Relaxed structures from a DFT study of Si on As's site at the As core of the perfect 60° dislocation in GaAs (F-43m)

They can include metastable forms and reference structures, such as a clean host or a free molecule. Learned potentials proposed many of the starting structures, and made any amorphous part.

The defect in the dipole's cell (As287Ga288Si, charge -1), relaxed in r2SCAN:
576
Lattice="18.9511 -19.7375 -0.8986 22.6495 19.7375 0.508 0 0 16.0337" pbc="T T T"
As 24.823 -0.433 -0.23
As 23.016 -3.71 0.013
Ga 18.328 -2.883 0
Ga 25.32 -2.871 0.014
Ga 23.181 -6.174 0.141
As 16.093 -3.753 0.09
As 20.652 -16.865 0.21
Ga 23.037 -16.033 0.205
As 23.196 -13.564 0.235
Ga 25.561 -12.771 0.25
As 25.61 -10.277 0.23
Ga 20.931 -9.455 0.223
As 20.875 -6.994 0.164
As 27.958 -6.919 0.205
Ga 16.266 -6.189 0.226
As 30.336 -3.433 0.188
Ga 16.128 -16.036 0.269
As 16.279 -13.582 0.328
Ga 18.585 -12.742 0.266
As 18.626 -10.287 0.268
Ga 27.955 -9.44 0.268
Ga 30.299 -5.991 0.271
Ga 14.071 -9.474 0.388
As 14.011 -7.055 0.394
As 11.787 -10.285 0.514
Ga 11.625 -2.88 0.473
Ga 32.875 -2.737 0.494
Si 11.083 -0.555 0.455
Ga 9.474 -6.356 0.624
As 7.162 -7.049 0.728
As 9.488 -3.983 0.747
As 40.426 -0.439 0.664
As 33.501 -0.316 0.738
Ga 35.914 0.447 0.694
As 36.463 2.869 0.838
Ga 5.159 -2.859 0.878
Ga 8.197 0.326 1.038
Ga 1.201 0.436 1.048
Ga 32.14 3.973 1.008
Ga 34.447 7.048 0.962
As 5.728 -0.461 1.073
As 8.847 2.748 1.133
As 29.903 3.113 1.143
As 32.133 6.361 1.061
Ga 11.363 3.445 1.239
As 11.321 6.008 1.243
Ga 27.561 7.076 1.241
Ga 29.814 10.284 1.166
Ga 13.65 6.928 1.319
As 13.659 9.45 1.272
As 27.522 9.495 1.258
Ga 16.002 10.274 1.346
Ga 25.328 13.584 1.341
Ga 25.442 3.742 1.411
As 18.402 6.148 1.403
As 25.313 6.187 1.352
Ga 20.706 6.978 1.401
As 20.666 9.44 1.375
Ga 22.97 10.278 1.351
As 23.024 12.733 1.381
As 16.063 12.763 1.353
Ga 18.423 13.558 1.397
As 25.495 16.031 1.422
As 14.444 -0.566 1.512
As 16.244 2.824 1.45
As 23.209 2.859 1.501
Ga 18.542 3.678 1.485
As 18.619 16.022 1.459
Ga 20.995 16.863 1.467
As 21.364 -0.444 1.749
Ga 16.657 0.368 1.669
Ga 23.617 0.419 1.731
As 28.274 -0.356 1.772
As 19.518 -3.72 2.026
Ga 21.792 -2.884 1.987
As 26.604 -3.656 2.063
Ga 14.924 -2.93 2.084
Ga 28.947 -2.77 2.12
Ga 30.268 0.906 2.066
Ga 19.544 -16.026 2.221
Ga 22.046 -12.738 2.24
As 22.096 -10.272 2.229
Ga 24.426 -9.456 2.224
As 17.421 -7.015 2.23
As 24.39 -6.979 2.161
Ga 19.698 -6.173 2.16
Ga 26.716 -6.137 2.185
As 17.204 -16.885 2.259
As 19.714 -13.567 2.262
Ga 15.185 -12.727 2.347
As 29.12 -10.317 2.291
Ga 17.486 -9.459 2.277
As 31.475 -6.885 2.306
As 15.201 -10.294 2.377
Ga 12.871 -6.26 2.419
As 12.74 -3.858 2.4
Ga 10.64 -9.515 2.542
Ga 33.852 -6.121 2.453
As 34.013 -3.635 2.505
As 10.613 -7.121 2.6
Ga 36.45 -2.862 2.569
As 36.969 -0.431 2.687
Ga 39.354 0.42 2.678
Ga 6.076 -6.203 2.755
Ga 8.468 -3.097 2.78
Ga 32.57 0.733 2.786
As 6.16 -3.775 2.855
Ga 35.466 3.792 2.863
As 35.542 6.213 2.944
As 2.271 -0.421 3.046
As 33.173 3.088 2.981
As 9.088 -0.731 3.072
Ga 4.658 0.42 3.06
As 5.215 2.852 3.103
Ga 7.668 3.612 3.129
Ga 30.997 7.119 3.089
As 30.965 9.518 3.147
Ga 28.76 3.906 3.165
As 7.767 6.109 3.159
As 28.718 6.312 3.227
Ga 10.146 6.889 3.225
As 12.661 2.695 3.286
As 14.876 6.117 3.347
As 24.112 9.455 3.347
Ga 12.488 10.32 3.255
Ga 26.394 10.307 3.279
As 26.426 12.741 3.329
Ga 13.123 0.217 3.368
As 26.597 2.914 3.421
Ga 14.978 3.625 3.41
As 21.881 6.158 3.41
Ga 17.201 6.961 3.393
Ga 24.159 7.006 3.36
As 17.177 9.441 3.359
Ga 19.505 10.261 3.379
As 19.569 12.727 3.398
Ga 21.899 13.562 3.395
Ga 24.431 16.886 3.441
As 19.762 2.853 3.515
Ga 22.034 3.701 3.489
As 22.094 16.02 3.461
As 17.901 -0.452 3.719
Ga 20.155 0.405 3.712
Ga 27.042 0.498 3.723
As 24.824 -0.434 3.778
As 23.016 -3.711 4.021
Ga 18.333 -2.885 4.01
Ga 25.32 -2.871 4.022
Ga 23.181 -6.174 4.15
As 16.1 -3.761 4.101
As 20.652 -16.864 4.217
Ga 23.037 -16.034 4.209
As 23.196 -13.564 4.242
As 25.61 -10.278 4.238
Ga 20.931 -9.455 4.231
As 20.876 -6.995 4.172
As 27.958 -6.92 4.214
Ga 16.269 -6.197 4.237
As 30.336 -3.433 4.196
Ga 16.128 -16.036 4.277
As 16.279 -13.582 4.336
Ga 25.561 -12.771 4.256
Ga 18.585 -12.743 4.274
As 18.626 -10.287 4.276
Ga 27.955 -9.441 4.276
Ga 30.299 -5.991 4.279
Ga 14.072 -9.479 4.399
As 14.013 -7.061 4.405
Ga 11.658 -3.031 4.432
As 11.152 -0.654 4.41
As 11.787 -10.287 4.522
Ga 32.874 -2.737 4.502
Ga 9.477 -6.362 4.632
As 7.163 -7.048 4.736
As 40.425 -0.439 4.672
As 33.501 -0.316 4.746
Ga 35.913 0.447 4.702
As 9.471 -3.981 4.754
As 36.463 2.869 4.847
Ga 5.173 -2.859 4.883
Ga 32.14 3.973 5.017
Ga 34.447 7.046 4.971
As 5.714 -0.444 5.074
Ga 8.153 0.31 5.057
Ga 1.2 0.437 5.054
As 8.827 2.733 5.143
As 32.133 6.36 5.07
As 29.903 3.112 5.152
Ga 27.562 7.077 5.249
Ga 29.816 10.284 5.174
Ga 11.359 3.437 5.259
As 11.317 5.996 5.251
Ga 13.65 6.917 5.328
As 13.656 9.442 5.28
As 27.523 9.496 5.267
Ga 25.332 13.587 5.349
Ga 25.443 3.743 5.419
As 18.402 6.147 5.411
As 25.313 6.188 5.36
Ga 20.707 6.979 5.409
As 20.667 9.441 5.383
Ga 16 10.269 5.354
Ga 22.972 10.279 5.359
As 23.026 12.735 5.389
As 16.061 12.759 5.361
Ga 18.422 13.555 5.405
As 25.503 16.038 5.429
As 14.439 -0.557 5.536
As 16.247 2.825 5.461
As 23.209 2.859 5.509
Ga 18.547 3.678 5.494
As 18.618 16.02 5.467
Ga 20.994 16.862 5.475
Ga 16.665 0.372 5.672
Ga 23.619 0.419 5.739
As 21.366 -0.444 5.757
As 28.275 -0.356 5.779
As 19.521 -3.721 6.036
Ga 21.794 -2.885 5.996
As 26.604 -3.657 6.071
Ga 14.933 -2.93 6.088
Ga 28.947 -2.77 6.128
Ga 30.269 0.906 6.074
Ga 19.544 -16.026 6.229
Ga 22.046 -12.739 6.247
As 22.096 -10.272 6.237
Ga 24.426 -9.456 6.232
As 17.423 -7.018 6.24
As 24.39 -6.979 6.169
Ga 19.7 -6.174 6.17
Ga 26.716 -6.137 6.193
As 17.204 -16.885 6.267
As 19.714 -13.567 6.271
As 29.119 -10.321 6.299
Ga 17.487 -9.462 6.287
As 31.475 -6.887 6.314
Ga 15.186 -12.729 6.356
As 15.202 -10.297 6.388
Ga 12.875 -6.265 6.428
As 12.752 -3.856 6.425
Ga 10.642 -9.516 6.55
Ga 33.852 -6.122 6.46
As 34.012 -3.636 6.513
As 10.615 -7.12 6.61
Ga 36.449 -2.863 6.577
As 36.967 -0.432 6.695
Ga 39.352 0.42 6.685
Ga 6.076 -6.206 6.764
Ga 8.464 -3.095 6.803
Ga 32.571 0.733 6.795
As 6.159 -3.776 6.865
Ga 35.466 3.791 6.872
As 33.173 3.088 6.989
As 35.542 6.213 6.954
As 9.049 -0.728 7.105
As 2.27 -0.419 7.053
Ga 4.655 0.43 7.077
As 5.212 2.858 7.113
Ga 7.663 3.612 7.142
Ga 30.998 7.119 7.097
Ga 28.761 3.907 7.174
As 7.764 6.107 7.167
As 28.719 6.313 7.235
Ga 10.144 6.883 7.236
As 30.966 9.519 7.156
As 12.667 2.695 7.306
Ga 12.487 10.317 7.263
Ga 26.394 10.307 7.287
As 26.426 12.741 7.337
Ga 13.149 0.218 7.424
As 26.598 2.915 7.429
Ga 14.985 3.626 7.424
As 14.877 6.117 7.357
As 21.881 6.158 7.418
Ga 17.203 6.961 7.402
Ga 24.159 7.007 7.369
As 17.177 9.441 7.367
As 24.112 9.455 7.356
Ga 19.506 10.261 7.387
As 19.569 12.727 7.406
Ga 21.899 13.562 7.403
Ga 24.432 16.886 7.448
As 19.763 2.854 7.524
Ga 22.036 3.701 7.498
As 22.095 16.02 7.469
As 17.899 -0.451 7.725
Ga 20.157 0.406 7.718
Ga 27.044 0.499 7.731
As 24.826 -0.434 7.786
As 23.017 -3.711 8.03
Ga 18.335 -2.884 8.018
Ga 25.321 -2.871 8.031
As 16.1 -3.758 8.11
As 20.65 -16.864 8.225
Ga 23.033 -16.031 8.221
As 25.61 -10.277 8.246
Ga 20.932 -9.456 8.24
As 20.877 -6.996 8.182
As 27.958 -6.92 8.221
Ga 16.27 -6.196 8.245
Ga 23.182 -6.174 8.158
As 30.336 -3.433 8.204
Ga 16.128 -16.036 8.286
As 16.28 -13.583 8.346
As 23.194 -13.562 8.251
Ga 25.56 -12.771 8.266
Ga 18.585 -12.744 8.284
As 18.627 -10.288 8.286
Ga 27.955 -9.44 8.283
Ga 30.299 -5.991 8.287
Ga 14.073 -9.478 8.408
As 14.014 -7.058 8.416
Ga 11.646 -3.019 8.449
As 11.138 -0.643 8.405
As 11.787 -10.286 8.532
Ga 32.874 -2.737 8.51
Ga 9.478 -6.366 8.643
As 7.164 -7.048 8.745
As 40.423 -0.439 8.679
Ga 35.913 0.446 8.711
As 9.469 -3.985 8.769
As 33.501 -0.316 8.755
Ga 5.172 -2.858 8.896
As 36.464 2.869 8.855
Ga 32.14 3.973 9.025
Ga 34.447 7.047 8.98
As 5.706 -0.442 9.088
Ga 8.139 0.319 9.093
Ga 1.197 0.438 9.061
As 32.133 6.361 9.078
As 8.826 2.737 9.154
As 29.903 3.113 9.161
Ga 29.816 10.284 9.183
Ga 11.362 3.438 9.278
As 11.316 5.997 9.262
Ga 13.65 6.918 9.339
Ga 27.562 7.077 9.257
As 13.656 9.443 9.288
As 27.524 9.496 9.275
Ga 25.444 3.743 9.427
As 18.404 6.149 9.421
As 25.314 6.188 9.369
Ga 20.708 6.98 9.418
As 20.668 9.442 9.391
Ga 16 10.269 9.363
Ga 22.972 10.28 9.368
As 23.027 12.736 9.397
As 16.061 12.759 9.369
Ga 18.422 13.556 9.413
Ga 25.332 13.588 9.358
As 25.502 16.039 9.438
As 16.251 2.829 9.474
As 23.21 2.859 9.518
Ga 18.551 3.681 9.504
As 18.618 16.02 9.475
Ga 20.994 16.862 9.482
As 14.448 -0.548 9.559
Ga 16.675 0.378 9.683
Ga 23.621 0.42 9.746
As 21.368 -0.443 9.763
As 28.275 -0.356 9.789
As 19.52 -3.72 10.045
Ga 21.794 -2.884 10.004
As 26.605 -3.656 10.079
Ga 14.932 -2.932 10.098
Ga 28.948 -2.769 10.137
Ga 30.269 0.907 10.083
Ga 19.544 -16.027 10.24
As 22.097 -10.273 10.246
Ga 24.427 -9.456 10.24
As 17.423 -7.015 10.249
As 24.391 -6.979 10.178
Ga 19.7 -6.174 10.178
Ga 26.716 -6.137 10.201
As 17.205 -16.885 10.277
As 19.715 -13.568 10.28
Ga 22.047 -12.739 10.258
As 29.118 -10.315 10.305
Ga 17.487 -9.46 10.295
As 31.475 -6.885 10.322
Ga 15.186 -12.727 10.365
As 15.202 -10.294 10.397
Ga 12.873 -6.257 10.438
As 12.746 -3.846 10.438
Ga 33.852 -6.121 10.469
As 34.012 -3.636 10.521
Ga 10.642 -9.514 10.56
As 10.615 -7.117 10.622
Ga 36.449 -2.862 10.586
As 36.969 -0.432 10.704
Ga 39.354 0.42 10.694
Ga 6.077 -6.203 10.775
Ga 8.468 -3.089 10.82
Ga 32.571 0.733 10.803
As 6.162 -3.774 10.875
Ga 35.466 3.792 10.88
As 33.174 3.088 10.998
As 35.543 6.213 10.962
As 9.049 -0.722 11.124
As 2.263 -0.419 11.059
Ga 4.643 0.432 11.089
As 5.21 2.859 11.121
Ga 30.998 7.12 11.106
Ga 7.662 3.613 11.157
Ga 28.761 3.907 11.182
As 7.764 6.109 11.176
As 28.719 6.314 11.244
Ga 10.141 6.891 11.244
As 30.967 9.52 11.165
As 12.668 2.696 11.322
Ga 12.487 10.319 11.271
Ga 26.395 10.308 11.296
As 26.427 12.742 11.346
As 26.598 2.915 11.438
Ga 14.984 3.63 11.435
As 14.878 6.12 11.367
As 21.883 6.16 11.427
Ga 17.203 6.964 11.411
Ga 24.16 7.008 11.377
As 17.178 9.443 11.376
As 24.113 9.456 11.364
Ga 19.507 10.262 11.396
As 19.569 12.728 11.414
Ga 21.899 13.563 11.411
Ga 13.166 0.218 11.459
As 19.766 2.856 11.533
Ga 22.037 3.703 11.506
As 22.093 16.02 11.476
Ga 24.431 16.886 11.457
As 17.906 -0.448 11.734
Ga 20.162 0.408 11.725
Ga 27.043 0.499 11.74
As 24.824 -0.433 11.795
As 23.016 -3.71 12.038
Ga 18.332 -2.882 12.027
Ga 25.32 -2.87 12.039
As 16.097 -3.753 12.122
As 20.652 -16.865 12.236
Ga 23.036 -16.034 12.234
Ga 20.931 -9.455 12.248
As 20.876 -6.995 12.19
As 27.958 -6.919 12.23
Ga 23.182 -6.174 12.167
As 30.336 -3.433 12.213
Ga 16.128 -16.036 12.294
As 23.196 -13.564 12.261
Ga 25.561 -12.77 12.276
Ga 18.585 -12.743 12.292
As 18.627 -10.288 12.294
As 25.61 -10.277 12.255
Ga 27.955 -9.439 12.293
Ga 16.267 -6.191 12.253
Ga 30.299 -5.99 12.295
As 16.28 -13.582 12.354
Ga 14.071 -9.471 12.416
As 14.01 -7.05 12.427
As 11.147 -0.638 12.421
As 11.788 -10.285 12.54
Ga 11.646 -3.016 12.478
Ga 32.875 -2.737 12.519
Ga 9.477 -6.357 12.655
As 40.425 -0.439 12.689
Ga 35.914 0.447 12.719
As 7.164 -7.047 12.754
As 9.464 -3.977 12.789
As 33.501 -0.316 12.763
Ga 5.171 -2.859 12.907
As 36.464 2.869 12.864
Ga 32.14 3.974 13.034
Ga 34.448 7.048 12.988
As 5.694 -0.441 13.091
Ga 8.12 0.309 13.119
Ga 1.2 0.437 13.074
As 32.134 6.361 13.087
As 8.826 2.732 13.161
As 29.904 3.113 13.169
Ga 29.816 10.286 13.192
Ga 11.363 3.458 13.288
As 11.314 6.01 13.266
Ga 13.651 6.924 13.347
Ga 27.562 7.078 13.266
As 13.657 9.448 13.296
As 27.524 9.496 13.284
Ga 25.443 3.743 13.436
As 18.405 6.153 13.429
As 25.314 6.188 13.377
Ga 20.709 6.982 13.426
As 20.669 9.444 13.4
Ga 16.001 10.272 13.371
Ga 22.973 10.281 13.376
As 23.027 12.737 13.406
As 16.062 12.761 13.378
Ga 18.423 13.557 13.421
Ga 25.331 13.588 13.367
As 25.501 16.038 13.446
As 16.253 2.835 13.482
As 23.209 2.86 13.527
Ga 18.551 3.685 13.511
As 18.618 16.021 13.483
Ga 20.994 16.862 13.491
As 14.455 -0.527 13.584
Ga 16.679 0.383 13.69
As 21.365 -0.442 13.774
As 28.275 -0.356 13.797
Ga 23.618 0.42 13.756
Ga 21.793 -2.884 14.012
As 19.519 -3.719 14.053
As 26.604 -3.656 14.088
Ga 14.912 -2.919 14.102
Ga 28.948 -2.769 14.146
Ga 30.269 0.907 14.092
Ga 19.544 -16.027 14.248
Ga 24.427 -9.456 14.249
As 24.391 -6.979 14.187
Ga 19.698 -6.173 14.186
Ga 26.716 -6.137 14.21
As 17.205 -16.885 14.285
As 19.715 -13.568 14.288
Ga 22.046 -12.739 14.266
As 22.097 -10.272 14.254
As 29.119 -10.314 14.315
Ga 17.486 -9.459 14.303
As 17.421 -7.015 14.256
As 31.476 -6.884 14.331
Ga 15.185 -12.727 14.372
As 15.201 -10.294 14.403
Ga 12.87 -6.232 14.449
Ga 33.853 -6.12 14.478
As 12.731 -3.823 14.48
As 34.013 -3.635 14.53
Ga 10.643 -9.511 14.567
As 10.618 -7.115 14.629
Ga 36.45 -2.862 14.594
As 36.969 -0.431 14.712
Ga 39.354 0.42 14.703
Ga 6.074 -6.204 14.783
Ga 8.455 -3.064 14.84
Ga 32.571 0.733 14.811
As 6.157 -3.778 14.886
Ga 35.466 3.792 14.888
As 33.174 3.088 15.006
As 35.542 6.213 14.97
As 9.106 -0.72 15.099
As 2.271 -0.42 15.072
Ga 4.659 0.42 15.112
As 5.216 2.853 15.133
Ga 30.998 7.121 15.114
Ga 7.668 3.615 15.16
Ga 28.761 3.907 15.191
As 7.766 6.111 15.185
As 30.968 9.521 15.173
As 12.671 2.714 15.309
As 28.719 6.314 15.253
Ga 10.145 6.893 15.256
Ga 12.488 10.321 15.28
Ga 26.393 10.306 15.304
Ga 13.033 0.196 15.422
As 26.598 2.915 15.446
Ga 14.977 3.64 15.436
As 14.882 6.13 15.374
As 21.881 6.158 15.435
Ga 17.205 6.97 15.419
Ga 24.159 7.006 15.385
As 17.181 9.448 15.384
As 24.111 9.455 15.373
Ga 19.508 10.265 15.404
As 19.571 12.73 15.423
As 26.425 12.739 15.354
Ga 21.9 13.564 15.42
As 19.762 2.855 15.542
Ga 22.034 3.701 15.515
As 22.095 16.021 15.485
Ga 24.432 16.887 15.466
As 17.899 -0.448 15.747
Ga 20.155 0.406 15.737
Ga 27.042 0.499 15.748
